Computed values

Task: estimate the HSE06 result for Na3PuSb2Se6 [C2/m].
Answer: computed E_gap 1.97 eV

Task: estimate the HSE06 result for rhombohedral Ce3Na3PuS8 [R-3m].
Answer: computed E_gap 1.33 eV